First-principles data

Calculations on a neutral V_{Te} center in zinc orthotellurate (Zn₃TeO₆) [R3] (40-atom cell, chemical potentials of the pure elements) with DFT (PBEsol) yield a formation energy of 11.38 eV.

Calculations on a neutral O vacancy (3-fold site) in LaYO3 [P3m1] (30-atom cell, from the pure elements) with DFT (PBEsol) yield a formation energy of 6.47 eV.

With PET-OMat-S (machine-learned potential), we obtain for a neutral Liᵢ center in ordered Ge₀.₅Si₂.₅N₄ [Pm] (28-atom cell, chemical potentials of the pure elements) a formation energy of -0.17 eV.

Calculations on a neutral V_{P} center (8-fold site) in Sr₃P₄ [P1] (28-atom cell, P-rich growth conditions) with DFT (r2SCAN) yield a formation energy of 1.85 eV.

With DFT-LDA, we obtain for a neutral V_{Bi} center (site 3 of 3) in Bi₃SbTe₆ [P1] (30-atom cell, chemical potentials of the pure elements) (remark: doubtful: it includes the strain energy of another functional's geometry) a formation energy of 2.41 eV.

With PET-OMat-S (machine-learned potential), we obtain for a neutral Al vacancy (site 2 of 3) in GaAl3N4 [P3m1] (32-atom cell, from the pure elements) a formation energy of 8.95 eV.

Calculations on a neutral Pb_{Pt} center (site 3 of 4) in Pt₁₀HgPbSi₂ [Pmmm] (28-atom cell, chemical potentials of the pure elements) with DFT (PBEsol) yield a formation energy of 0.62 eV.

With DFT (r2SCAN), we obtain for a neutral V_{Au} center (4-fold site) in ThAu₂Al₂ [P4/nmm] (30-atom cell, chemical potentials of the pure elements) a formation energy of 2.02 eV.

With PET-OMat-S (machine-learned potential), we obtain for a neutral Ta-on-W antisite in TaWSi4 [Cmmm] (36-atom cell, from the pure elements) a formation energy of -0.30 eV.

Calculations on a neutral Si vacancy (next to 4 Si and 8 Ti) in NbTi3Si4 [Pmmm] (32-atom cell, from the pure elements) with PET-OMAD-S (machine-learned potential) yield a formation energy of 2.10 eV.

With DFT (PBEsol), we obtain for a neutral In-on-Tl antisite (site 2 of 2) in TlInN2 [P3m1] (32-atom cell, from the pure elements) a formation energy of -1.73 eV.

With MACE-MPA-0 (machine-learned potential), we obtain for a neutral Mn_{Ni} center (next to 4 Mn and 8 Ni) in MnCoNi₆ [P4/mmm] (32-atom cell, chemical potentials of the pure elements) a formation energy of 0.49 eV.

Calculations on a neutral V_{Br} center in ordered LiBr₀.₅I₀.₅ [P3m1] (36-atom cell, chemical potentials of the pure elements) with DFT (PBEsol) yield a formation energy of 4.28 eV.

Calculations on a neutral Sb_{Ge} center (site 1 of 2) in GaGe₂SbTe₅ [P3m1] (36-atom cell, chemical potentials of the pure elements) with PET-MAD-S 1.6 (machine-learned potential) (remark: doubtful: it includes the strain energy of another functional's geometry) yield a formation energy of -0.26 eV.

Calculations on a neutral V_{O} center (site 3 of 6) in magnesium metagermanate (MgGeO₃) [P1] (30-atom cell, chemical potentials of the pure elements) with SevenNet-0 (machine-learned potential) yield a formation energy of 3.67 eV.

With PET-OMAD-S (machine-learned potential), we obtain for a neutral In-on-Al antisite in InAlPSb [R3m] (28-atom cell, from the pure elements) a formation energy of 0.20 eV.

With MACE-MPA-0 (machine-learned potential), we obtain for a neutral V_{O} center (site 5 of 8) in silicon dioxide (SiO₂) [P1] (24-atom cell, Si-rich growth conditions) a formation energy of 1.78 eV.

Calculations on a neutral Hᵢ center in Ba₂LiOsO₆ [Fm3̄m] (30-atom cell, chemical potentials of the pure elements) with SevenNet-l3i5 (machine-learned potential) yield a formation energy of -0.48 eV.

Calculations on a neutral Al vacancy (next to 6 Al and 8 Cu) in CoCu2Al3 [P4/mmm] (24-atom cell, from the pure elements) with DFT-LDA (remark: doubtful: it includes the strain energy of another functional's geometry) yield a formation energy of 1.23 eV.

With PBE+D3(BJ), we obtain for a neutral Hᵢ center in GaAl₂PAs₂ [Pm] (24-atom cell, chemical potentials of the pure elements) (remark: doubtful: it includes the strain energy of another functional's geometry) a formation energy of 1.62 eV.

Calculations on a neutral V_{Te} center (site 5 of 6) in BiSb₃Te₆ [P1] (30-atom cell, chemical potentials of the pure elements) with r2SCAN+D3(BJ) yield a formation energy of 1.56 eV.

With PET-OMat-S (machine-learned potential), we obtain for a neutral Bᵢ center in zirconium silicon sulfide (ZrSiS) [P4/nmm] (24-atom cell, chemical potentials of the pure elements) a formation energy of 2.95 eV.

With DFT (PBE), we obtain for a neutral V_{Si} center (next to 9 Si, 3 Ti and 2 Zr) in ordered Zr₀.₅Ti₀.₅Si₂ [F222] (36-atom cell, chemical potentials of the pure elements) (remark: doubtful: it includes the strain energy of another functional's geometry) a formation energy of 2.09 eV.

With DFT (PBEsol), we obtain for a neutral V_{N} center (next to 1 Ge and 3 Sn) in ordered Ge₀.₅Sn₂.₅N₄ [F4̄3m] (28-atom cell, chemical potentials of the pure elements) a formation energy of 1.35 eV.